According to hybrid DFT (HSE06), a cadmium atom occupying an indium lattice site (site 2 of 2) in hexagonal intermetallic Zr$_{3}$In (space group P6$_{3}$/mmc) (1 out of 8) (remark: doubtful: it includes the strain energy of another functional's geometry) has a substitution energy of 0.85 eV.